DFT results

DFT (PBE) gives ruthenium cobalt silicide (RuCoSi$_{4}$) in #123 (4 GPa) a volume of 13.6 Å³/atom.